densified glassy SiO2, one CH4 molecule, at one cell's bottleneck, in a ring of 7 Si and 7 O atoms, centred 1.84 Å from the nearest atom of the undisturbed glass, closest contact H to O 1.82 Å | PBE0-D3(BJ) on r2SCAN+rVV10 geometries (remark: not checked against measurements; the glass is a bond-switching model) | activation energy for permeation, from the gas phase to the top of the easiest path through the glass 2.93 eV | ETS − E_min for diffusion (TS: highest point of the easiest path through the glass, min: lowest-energy site) 2.87 eV
organosilicate glass (SiCOH) with one methyl group to three Si (modelled as Si30C10O55H30), one N2 molecule, at one cell's bottleneck, centred 1.83 Å from the nearest atom of the undisturbed glass, closest contact N to H 2.46 Å | rev-vdW-DF2 on r2SCAN+rVV10 geometries (remark: not checked against measurements; the glass is a bond-switching model) | activation energy for permeation, from the gas phase to the top of the easiest path through the glass 0.41 eV | ETS − E_min for diffusion (TS: highest point of the easiest path through the glass, min: lowest-energy site) 0.61 eV
AlN in non-crystalline form, one He atom, at one cell's bottleneck, in a ring of 4 Al and 4 N atoms, centred 1.69 Å from the nearest atom of the undisturbed glass, closest contact He to Al 1.82 Å | rev-vdW-DF2 on r2SCAN+rVV10 geometries (remark: not checked against measurements; a learned potential made the glass) | activation energy for permeation, from the gas phase to the top of the easiest path through the glass 2.28 eV | ETS − E_min for diffusion (TS: highest point of the easiest path through the glass, min: lowest-energy site) 1.65 eV
organosilicate glass (SiCOH) with two methyl groups to three Si (modelled as Si27C18O45H54), one Xe atom | rev-vdW-DF2 on r2SCAN+rVV10 geometries (remark: not checked against measurements; the glass is a bond-switching model; in some cells the top is approximate, as no saddle converged, or one of the path's saddles is unconfirmed, so the barrier may be too low, or a lower path may be missing) | median Ea for permeation (highest transition state on the easiest route through the glass vs. the free gas, n = 5 cells) 0.52 eV | activation energy for diffusion, from the most stable site to the top of the easiest path through the glass (median of 5 cells) 0.72 eV
non-crystalline SiCN hydrogenated to 21 at.% H (cell formula Si46N32C26H28), one triplet O2 molecule, at one cell's bottleneck, in a ring of 11 Si, 7 C and 4 N atoms, centred 1.83 Å from the nearest atom of the undisturbed glass, closest contact O to H 1.95 Å | r2SCAN+rVV10 (remark: not checked against measurements; the glass is a bond-switching model; the search can miss sites where the gas takes an electron or reacts; for the intact gas, which may also react with the glass) | activation energy for permeation, from the gas phase to the top of the easiest path through the glass 0.35 eV | ETS − E_min for diffusion (TS: highest point of the easiest path through the glass, min: lowest-energy site) 0.64 eV | ZPE correction to the activation energy of permeation 0.04 eV
non-crystalline SiCN hydrogenated to 39 at.% H (cell formula Si36N22C28H54), one triplet O2 molecule, at one cell's bottleneck, centred 2.04 Å from the nearest atom of the undisturbed glass, closest contact O to H 2.20 Å | PBE0-D3(BJ) on r2SCAN+rVV10 geometries (remark: not checked against measurements; the glass is a bond-switching model; the search can miss sites where the gas takes an electron or reacts) | activation energy for permeation, from the gas phase to the top of the easiest path through the glass 0.32 eV | ETS − E_min for diffusion (TS: highest point of the easiest path through the glass, min: lowest-energy site) 0.44 eV
SiBCN glass (H atomic fraction 8%, model stoichiometry Si28B24N54C8H10), one Ar atom, at one cell's bottleneck, in a ring of 8 Si, 3 B and 11 N atoms, centred 1.98 Å from the nearest atom of the undisturbed glass, closest contact Ar to H 2.27 Å | rev-vdW-DF2 on r2SCAN+rVV10 geometries (remark: not checked against measurements; the glass is a bond-switching model) | activation energy for permeation, from the gas phase to the top of the easiest path through the glass 1.64 eV
Si4O5N2 in non-crystalline form, one CO molecule | r2SCAN on r2SCAN+rVV10 geometries (remark: not checked against measurements; a learned potential made the glass; for the intact gas, which may also react with the glass) | median Ea for permeation (highest transition state on the easiest route through the glass vs. the free gas, n = 5 cells) 1.84 eV